Computed values

| Compound | Space group | System | Functional | Remark | Result |
|---|---|---|---|---|---|
| α-Al₂O₃ | R-3c | substitutional Ga impurity at the Al site adjacent to a Cu interstitial defect, charge +2, spin 1/2, about C1 symmetry, nucleus: O with 4 Al at 1.89 to 2.07 Å and 1 Cu at 2.04 Å, 2.04 Å from the atom with the most spin | r2SCAN on HSE06 geometries | - | CQ(¹⁷O) 2.11 MHz; Voronoi spin population of the atom 0.018 electrons |
| monoclinic HfO2 | P21/c | Ba on Hf's site next to C on O's site, charge +1, spin 1/2, on the O site with 3 Hf at a mean 2.08 Å, about C1 symmetry, nucleus: O with 1 C at 1.40 Å and 3 Hf at 2.23 to 2.40 Å, 1.4 Å from the atom with the most spin | r2SCAN on HSE06 geometries | this charge is never the stable one | CQ(¹⁷O) -6.72 MHz; Voronoi spin population of the atom 0.097 electrons |
| HfZrO4 | Pc | Al on Hf's site next to N on O's site, polar orthorhombic phase, Hf and Zr in alternate (001) planes, charge -1, spin 1/2, on the O site with 2 Hf and 1 Zr at a mean 2.11 Å, about C1 symmetry, nucleus: O with 2 Hf at 2.02 to 2.16 Å and 1 Zr at 2.16 Å, 2.69 Å from the atom with the most spin | r2SCAN on HSE06 geometries | this charge is never the stable one | CQ(¹⁷O) 1.41 MHz; Voronoi spin population of the atom 0.047 electrons |
| zircon-type HfSiO₄ | - | substitutional N impurity at the O site adjacent to a substitutional P impurity at the Si site, charge +1, spin 1/2, about Cs symmetry, nucleus: O with 1 Si at 1.63 Å and 2 Hf at 2.11 to 2.31 Å, 2.8 Å from the atom with the most spin, mean of 2 alike | DD-PBE0 on HSE06 geometries | the sign means little, as η is near 1 | CQ(¹⁷O) -2.82 MHz |
| monoclinic ZrO2 | P21/c | Nb on Zr's site next to a vacancy of O, charge +2, spin 1/2, on the O site with 3 Zr at a mean 2.09 Å, about C1 symmetry, nucleus: O with 2 Zr at 2.04 to 2.15 Å and 1 Nb at 2.10 Å, 2.1 Å from the atom with the most spin | r2SCAN on HSE06 geometries | - | CQ(¹⁷O) 2.02 MHz; Voronoi spin population of the atom 0.043 electrons |
| MgO | Fm-3m | substitutional Sc impurity at the Mg site adjacent to a Mg-site vacancy, charge +2, spin 3/2, about C2v symmetry, nucleus: O with 6 Mg at 2.08 to 2.13 Å, 2.95 Å from the atom with the most spin, mean of 4 alike | r2SCAN on HSE06 geometries | - | CQ(¹⁷O) -0.56 MHz; Voronoi spin population of the atom 0.031 electrons |